First-principles data

r²SCAN predicts that TaFe$_{4}$ [I4/m, no. 87] has a ρλ product along the least favorable axis of 10.7 ×10⁻¹⁶ Ω m² and a transport spin polarisation of 0.0 %. r²SCAN predicts that LaZrGe$_{3}$ [P6$_{3}$/mmc, no. 194] has a ρλ product along the least favorable axis of 32.3 ×10⁻¹⁶ Ω m². r²SCAN gives Ni$_{14}$GaSn [P4/mmm, no. 123] a ρλ product along the least favorable axis of 11.9 ×10⁻¹⁶ Ω m² and a transport spin polarisation of 49 %. r²SCAN gives Ca$_{2}$CuAlO$_{5}$ [Ima2, no. 46] a ρλ product along the least favorable axis of 817 ×10⁻¹⁶ Ω m². r²SCAN+rVV10 predicts that Sr$_{2}$Rh$_{3}$Bi$_{4}$ [Fmmm, no. 69] has a ρλ product along the least favorable axis of 66.4 ×10⁻¹⁶ Ω m² and a transport spin polarisation of 40 %. r²SCAN predicts that MgZnIn2 [P4/mmm] has a ρλ product along the least favorable axis of 8.52 ×10⁻¹⁶ Ω m². r²SCAN+U predicts that La$_{4}$Ni$_{3}$FeO$_{12}$ [P$\bar{1}$, no. 2] has a ρλ product along the least favorable axis of 38.3 ×10⁻¹⁶ Ω m² and a transport spin polarisation of 100 %. r²SCAN predicts that Ca$_{2}$PtZn$_{4}$Ge$_{3}$ [P$\bar{4}$m2, no. 115] has a ρλ product along the least favorable axis of 47.8 ×10⁻¹⁶ Ω m². r²SCAN gives Ca7In3N2 [Cmmm] a ρλ product along the least favorable axis of 42.5 ×10⁻¹⁶ Ω m². r²SCAN predicts that LaAuSn [P6$_{3}$mc, no. 186] has a ρλ product along the least favorable axis of 428 ×10⁻¹⁶ Ω m². r²SCAN gives Hf3Co2Rh [P4/mmm] a ρλ product along the least favorable axis of 26.0 ×10⁻¹⁶ Ω m² and a transport spin polarisation of 26 %. r²SCAN predicts that Li$_{2}$HfPd$_{2}$ [I4/mmm, no. 139] has a ρλ product along the least favorable axis of 13.5 ×10⁻¹⁶ Ω m². r²SCAN gives Ca6Ag2P [P21/c] a ρλ product along the least favorable axis of 46.6 ×10⁻¹⁶ Ω m². r²SCAN gives Zr$_{5}$C$_{4}$O [Immm, no. 71] a ρλ product along the least favorable axis of 35.5 ×10⁻¹⁶ Ω m². r²SCAN predicts that Sr$_{3}$CaRh [C2/m, no. 12] has a ρλ product along the least favorable axis of 37.2 ×10⁻¹⁶ Ω m². r²SCAN gives AgGaAl [I4mm, no. 107] a ρλ product along the least favorable axis of 9.29 ×10⁻¹⁶ Ω m².